First-principles data

| Crystal | System | Method | Remark | Shortest O–In bond [Å] | Longest O–In bond length [Å] | Distance from surface O to the bonded Si atom of the adsorbate [Å] |
|---|---|---|---|---|---|---|
| bare bixbyite In2O3(111) | surface O atom (bonded to 2 In, and to Si of the adsorbate; 0.2 Å above the adsorbate-free surface's top heavy atom) beside reacted SiHCl3 (split into Cl2HSi (on O) and Cl (on In)), coverage 0.56 per nm² | r2SCAN+rVV10 | other products may be lower | 2.34 | 2.35 | 1.61 |